First-principles data

Compound  Space group  Functional  Mixing enthalpy with respect to F-43m AlSb and F-43m InSb [meV atom⁻¹]
InAlSb2  P-4m2  DFT-PBEsol  7.219